Formula  Space group  System  Functional  Formation energy [eV]
La2Pd2Cu  Immm  neutral Cu vacancy, 40-atom cell, from the pure elements  MACE-MPA-0 (machine-learned potential)  0.99